Computed values

BLYP gives ZrCaSb2 in R-3m, No. 166 (lattice parameters set to CaZrBi2 values) a mean density of states in a window of roughly ±0.2 eV centred on EF of 0.240 states/eV per atom and a Fermi-surface average of vF of 4.529 10⁵ m/s.
r²SCAN predicts that Ru2ReSi in Fm-3m, No. 225 has a mean density of states in a window of roughly ±0.2 eV centred on EF of 0.821 states/eV per atom, a Fermi-surface average of vF of 2.543 10⁵ m/s, a spin polarization ratio near the Fermi energy of 87.90 % and a max. atomic spin moment ms of 1.446 μ_B.
rVV10 predicts that 1T-chromium diselenide (+1% axial strain in the [11-20] direction) has a mean density of states in a window of roughly ±0.2 eV centred on EF of 0.602 states/eV per atom, a Fermi-surface average of vF of 3.684 10⁵ m/s, a spin polarization ratio near the Fermi energy of 66.19 %, a max. atomic spin moment ms of 2.425 μ_B, a strain-induced change in total energy of 0.522 meV/atom and a σ (uniaxial, tension positive) of 0.799 GPa.
PBEsol gives TiZrSiGe in Pmm2, No. 25 a mean density of states in a window of roughly ±0.2 eV centred on EF of 0.523 states/eV per atom.
PBE gives SnCdPbTe4 in R3m, No. 160 (-1.5% axial strain in the [0001] direction) a mean density of states in a window of roughly ±0.2 eV centred on EF of 0.557 states/eV per atom.
PBEsol predicts that FeRuV2 in P4/mmm, No. 123 has a mean density of states in a window of roughly ±0.2 eV centred on EF of 1.238 states/eV per atom, a Fermi-surface average of vF of 2.239 10⁵ m/s, a spin polarization ratio near the Fermi energy of 43.70 % and a max. atomic spin moment ms of 1.299 μ_B.
LDA gives CoFe4 in Fmmm, No. 69 (+2% axial strain in the [010] direction) a mean density of states in a window of roughly ±0.2 eV centred on EF of 0.647 states/eV per atom, a spin polarization ratio near the Fermi energy of -29.45 % and a max. atomic spin moment ms of 2.614 μ_B.
PW91 gives dichromium nitride (Cr2N) in P-31m, No. 162 (lattice parameters set to Ta2N values) a mean density of states in a window of roughly ±0.2 eV centred on EF of 1.304 states/eV per atom, a spin polarization ratio near the Fermi energy of 40.07 % and a max. atomic spin moment ms of 1.151 μ_B.
LAK gives NbScY2 in Pmm2, No. 25 a mean density of states in a window of roughly ±0.2 eV centred on EF of 0.970 states/eV per atom and a Fermi-surface average of vF of 2.539 10⁵ m/s.
PBE gives ReRhPdSn in F-43m (at 15 GPa) a mean density of states in a window of roughly ±0.2 eV centred on EF of 1.113 states/eV per atom and a Fermi-surface average of vF of 2.501 10⁵ m/s.
PBEsol predicts that TiNbO4 in P-4m2 has a mean density of states in a window of roughly ±0.2 eV centred on EF of 0.668 states/eV per atom, a spin polarization ratio near the Fermi energy of 85.54 % and a max. atomic spin moment ms of 0.482 μ_B.
PBEsol gives erbium niobate (ErNbO4) in I-4m2, No. 119 ((001) in-plane biaxial strain of +2%, no out-of-plane cell relaxation) (remark: doubtful: the average over energy may be far from the value at the Fermi level itself, and can even change the other way) a mean density of states in a window of roughly ±0.2 eV centred on EF of 1.060 states/eV per atom.
PBE predicts that divanadium hydride (V2H) in C2/m, No. 12 has a mean density of states in a window of roughly ±0.2 eV centred on EF of 0.733 states/eV per atom and a Fermi-surface average of vF of 3.345 10⁵ m/s.
r²SCAN+D3(BJ) predicts that CdCaGe in P-62m, No. 189 (remark: doubtful) has a mean density of states in a window of roughly ±0.2 eV centred on EF of 0.057 states/eV per atom.
PBE predicts that vanadium mononitride (VN) in P6_3mc, No. 186 has a mean density of states in a window of roughly ±0.2 eV centred on EF of 0.474 states/eV per atom.
PBE gives ZnTi4GeC2 in P-6m2, No. 187 (+2% isotropic strain within the (10-10) plane) a mean density of states in a window of roughly ±0.2 eV centred on EF of 0.500 states/eV per atom, a strain-induced change in total energy of 9.307 meV/atom and a mean in-plane normal stress in the tension-positive convention of 5.474 GPa.